Sr2LaTe3 (P-3m1) by r2SCAN+rVV10 (remark: metallic, and in good metals electrons carry most of the heat) → B/G ratio 1.72, longitudinal elastic wave velocity (v_l) 3.78 km s⁻¹, S-wave velocity V_S 2.16 km s⁻¹, Debye-averaged speed of sound 2.40 km s⁻¹, Debye temperature θ_D 217 K, theoretical minimum κ_L 0.42 W/(m·K)
F6 K2 Na1 Rh1 (Fm3̄m) by r2SCAN → B/G ratio 1.87, longitudinal elastic wave velocity (v_l) 4.93 km s⁻¹, S-wave velocity V_S 2.76 km s⁻¹, Debye-averaged speed of sound 3.07 km s⁻¹, Debye temperature θ_D 375 K, theoretical minimum κ_L 0.98 W/(m·K)
Al7 Cu2 Y3 (R3̄m) by r2SCAN (remark: metallic, and in good metals electrons carry most of the heat) → B/G ratio 1.32, longitudinal elastic wave velocity (v_l) 6.58 km s⁻¹, S-wave velocity V_S 4.04 km s⁻¹, Debye-averaged speed of sound 4.46 km s⁻¹, Debye temperature θ_D 504 K, theoretical minimum κ_L 1.2 W/(m·K)
Ni1 O3 V1 (P1̄) by r2SCAN+U → B/G ratio 2.16, longitudinal elastic wave velocity (v_l) 7.75 km s⁻¹, S-wave velocity V_S 4.15 km s⁻¹, Debye-averaged speed of sound 4.64 km s⁻¹, Debye temperature θ_D 644 K, theoretical minimum κ_L 1.9 W/(m·K)
Ag1 Ca1 Si1 (Imm2) by r2SCAN (remark: metallic, and in good metals electrons carry most of the heat) → B/G ratio 1.59, longitudinal elastic wave velocity (v_l) 5.16 km s⁻¹, S-wave velocity V_S 3.02 km s⁻¹, Debye-averaged speed of sound 3.35 km s⁻¹, Debye temperature θ_D 364 K, theoretical minimum κ_L 0.83 W/(m·K)
C₁₀H₁₆CdN₆NiO₂ (C2/c) by r2SCAN+rVV10 → B/G ratio 3.17, longitudinal elastic wave velocity (v_l) 3.63 km s⁻¹, S-wave velocity V_S 1.71 km s⁻¹, Debye-averaged speed of sound 1.93 km s⁻¹, Debye temperature θ_D 264 K, theoretical minimum κ_L 0.83 W/(m·K)
Br6 K5 Rb1 (C2/m) by r2SCAN+rVV10 → B/G ratio 1.95, longitudinal elastic wave velocity (v_l) 3.15 km s⁻¹, S-wave velocity V_S 1.74 km s⁻¹, Debye-averaged speed of sound 1.93 km s⁻¹, Debye temperature θ_D 175 K, theoretical minimum κ_L 0.34 W/(m·K)
Cu1 Ga4 Rh3 (I4/mmm) by r2SCAN (remark: metallic, and in good metals electrons carry most of the heat) → B/G ratio 2.79, longitudinal elastic wave velocity (v_l) 5.10 km s⁻¹, S-wave velocity V_S 2.51 km s⁻¹, Debye-averaged speed of sound 2.82 km s⁻¹, Debye temperature θ_D 352 K, theoretical minimum κ_L 0.99 W/(m·K)
BiNbO4 (Pnna) by r2SCAN → B/G ratio 2.54, longitudinal elastic wave velocity (v_l) 4.31 km s⁻¹, S-wave velocity V_S 2.19 km s⁻¹, Debye-averaged speed of sound 2.46 km s⁻¹, Debye temperature θ_D 303 K, theoretical minimum κ_L 0.83 W/(m·K)
Nb1 Ru6 Zr5 (Immm) by r2SCAN (remark: metallic, and in good metals electrons carry most of the heat) → B/G ratio 2.38, longitudinal elastic wave velocity (v_l) 5.77 km s⁻¹, S-wave velocity V_S 2.99 km s⁻¹, Debye-averaged speed of sound 3.35 km s⁻¹, Debye temperature θ_D 388 K, theoretical minimum κ_L 0.99 W/(m·K)
Zr4GeAs (P4/mcc) by r2SCAN (remark: metallic, and in good metals electrons carry most of the heat) → B/G ratio 1.41, longitudinal elastic wave velocity (v_l) 5.95 km s⁻¹, S-wave velocity V_S 3.60 km s⁻¹, Debye-averaged speed of sound 3.98 km s⁻¹, Debye temperature θ_D 437 K, theoretical minimum κ_L 1.0 W/(m·K)
Sr2(NO3)(OH)3 (P-62m) by r2SCAN → B/G ratio 2.91, longitudinal elastic wave velocity (v_l) 4.98 km s⁻¹, S-wave velocity V_S 2.42 km s⁻¹, Debye-averaged speed of sound 2.72 km s⁻¹, Debye temperature θ_D 362 K, theoretical minimum κ_L 1.1 W/(m·K)
TaNbO4 (Cmmm) by r2SCAN (remark: metallic, and in good metals electrons carry most of the heat) → B/G ratio 2.43, longitudinal elastic wave velocity (v_l) 7.13 km s⁻¹, S-wave velocity V_S 3.67 km s⁻¹, Debye-averaged speed of sound 4.11 km s⁻¹, Debye temperature θ_D 538 K, theoretical minimum κ_L 1.6 W/(m·K)
Cs1 N3 O4 S2 (P2₁/c) by r2SCAN → B/G ratio 1.95, longitudinal elastic wave velocity (v_l) 2.75 km s⁻¹, S-wave velocity V_S 1.52 km s⁻¹, Debye-averaged speed of sound 1.69 km s⁻¹, Debye temperature θ_D 190 K, theoretical minimum κ_L 0.46 W/(m·K)
Mg14NiCrO16 (Pmmm) by r2SCAN+U → B/G ratio 1.36, longitudinal elastic wave velocity (v_l) 9.23 km s⁻¹, S-wave velocity V_S 5.62 km s⁻¹, Debye-averaged speed of sound 6.21 km s⁻¹, Debye temperature θ_D 877 K, theoretical minimum κ_L 2.6 W/(m·K)
CsCl-type ZrRh by r2SCAN (remark: metallic, and in good metals electrons carry most of the heat) → B/G ratio 8.00, longitudinal elastic wave velocity (v_l) 4.73 km s⁻¹, S-wave velocity V_S 1.55 km s⁻¹, Debye-averaged speed of sound 1.76 km s⁻¹, Debye temperature θ_D 202 K, theoretical minimum κ_L 0.64 W/(m·K) [experiment: ZrRh (phase not stated): Debye temperature 300 K (calorimetric)]